Computed values

Task: estimate the r2SCAN+rVV10 result for W substituting for Si in Co3Si [P63/mmc] (1 in 6).
Answer: electronic density of states near the Fermi level (within about 0.4 eV) 1.040 states/eV per atom